Computed values

compound; space group; functional; result
CrNi2Pd intermetallic; P4/mmm; r²SCAN; "Im ε_inter at ħω = 0.5 eV 119; Im ε_inter at ħω = 0.75 eV 47; Im ε_inter at ħω = 1 eV 35; Im ε_inter at ħω = 1.25 eV 29; Im ε_inter at ħω = 1.5 eV 21; Im ε_inter at ħω = 2 eV 17"
V2CoB2 (vanadium cobalt boride); P4/mbm; r²SCAN; "Im ε_inter at ħω = 3 eV 21; Im ε_inter at ħω = 5 eV 9.9"
NiAl6Ge2; P-62m; r²SCAN; "Im ε_inter at ħω = 0.5 eV 60; Im ε_inter at ħω = 0.75 eV 48; Im ε_inter at ħω = 1 eV 48; Im ε_inter at ħω = 1.25 eV 44; Im ε_inter at ħω = 1.5 eV 46; Im ε_inter at ħω = 2 eV 48"
Sc2Rh4Ir2B; I4/mmm; r²SCAN; "Im ε_inter at ħω = 3 eV 17; Im ε_inter at ħω = 5 eV 8.0"